compound; case; theory; remark; result
a free-standing (0001) film of 7 cation layers cut from wurtzite (P63mc) ZnO; 2×2 cell, with 2 × (OH⁻ added on the positive face and H⁺ added on the negative face), doped with 1 Ca for Zn per 36 Å² cell, dopants in the middle layers; r2SCAN on r2SCAN+rVV10 geometries; not checked against measurements; solution energy (taking up rock-salt CaO and giving off wurtzite ZnO) 0.760 eV per Ca
slab model of the tetragonal Hf0.5Zr0.5O2 (101) surface (P42/nmc, free-standing, 6 cation layers); hkl in the 3.6 × 3.6 × 5.2 Å setting, alternating-plane Hf/Zr ordering, unpassivated, 1 Ca-substituted Hf sites and 1 O vacancy per 45 Å² cell, dopants in the second cation layer; r2SCAN on r2SCAN+rVV10 geometries; "not checked against measurements; the doped film is only metastable"; "incorporation energy per Ca dopant from rocksalt CaO, with monoclinic HfO2 as by-product -1.003 eV per Ca; change in vacuum-level discontinuity on dopant incorporation (surface near the dopants minus remote surface) -0.91 eV"